First-principles data

- PdAlSb (space group F-43m): hybrid DFT (HSE06) calculated bandgap energy 0.00 eV
- AsP (space group P-3m1, trigonal): r2SCAN+D4 density of states within about 0.2 eV of the Fermi energy 0.074 states/eV per atom
- AsScTe (space group P4/nmm, tetragonal): AM05 formation energy from the elements -1.02 eV atom⁻¹
- BaCdNi2 (space group R-3m, rhombohedral): DFT (PBEsol) (remark: without LO-TO splitting) highest Γ-point phonon frequency 231 1/cm